DFT results

crystal	system	functional	remark	total energy relative to the wurtzite structure [meV per formula unit]
layered hexagonal polymorph of AlN (kept unbuckled) containing 4.17% magnesium in its cation sublattice and 4.17% oxygen in its anion sublattice	cell and ions relaxed to zero stress, single Al46Mg2N46O2 SQS cell	PBEsol	not checked against measurements	163.2